## monoclinic Sr3PN (Cm)
DFT (PBEsol) results
average electron effective mass: 0.23 mₑ

## tetragonal BeZn3O4 (P-4m2)
r2SCAN+D3(BJ) results
average electron effective mass: 0.28 mₑ